DFT results

1. Na$_{3}$Ta$_{3}$WN$_{8}$ (No. 166): r²SCAN heat of formation -0.92 eV per atom
2. PbHg$_{2}$TeO$_{6}$ (No. 148): r²SCAN electron occupation of the 5s subshell per tellurium atom 0.7, tellurium 5s band centre (filled states only, valence band top at zero) -10.03 eV, electron occupation of the 5p subshell per tellurium atom 1.3, tellurium 5p band centre (filled states only, valence band top at zero) -5.70 eV, electron occupation of the 2p subshell per oxygen atom 5.0, oxygen 2p band centre (filled states only, valence band top at zero) -2.93 eV
3. K$_{2}$Fe(SO$_{4}$)$_{2}$·6H$_{2}$O Tutton salt: r2SCAN+U rate of change of the band gap with pressure 3.8 meV/GPa, theoretical band gap volume deformation potential -0.10 eV, theoretical direct-gap volume deformation potential a$_{V}$ -0.09 eV, log-log slope of magnetic moment versus volume 0.00, bulk modulus 26.9 GPa
4. Mg$_{3}$NpZr$_{2}$N$_{6}$ (No. 12): HSE theoretical min. direct gap 1.25 eV
5. NaLi$_{3}$Ce$_{2}$Se$_{6}$ (No. 12): r2SCAN+SOC hole-band spin splitting 0.00 meV, spin-splitting coefficient α$_{VB}$ 0.00 eV Å, spin splitting Δ$_{CB}$ 0.00 meV, CB spin-splitting coefficient α 0.00 eV Å
6. RbPb₂CeCl₈ (P2/m): r2SCAN+U mean Bader charge on rubidium atoms 0.87 e, mean Bader charge on lead atoms 1.37 e, mean Bader charge on cerium atoms 2.11 e, mean Bader charge on chlorine atoms -0.72 e
7. C$_{21}$H$_{19}$P (No. 1): r2SCAN+rVV10 principal EFG component V$_{zz}$ at the P site -12.5 ×10²¹ V/m², asymmetry parameter of the electric field gradient at P 0.06
8. Zr$_{5}$AgBi$_{3}$ (No. 193): r²SCAN Zr 4d partial density of states at the Fermi level per eV per Zr atom 0.68, Ag 4d partial density of states at the Fermi level per eV per Ag atom 0.066, Bi 6s partial density of states at the Fermi level per eV per Bi atom 0.011, Bi 6p partial density of states at the Fermi level per eV per Bi atom 0.078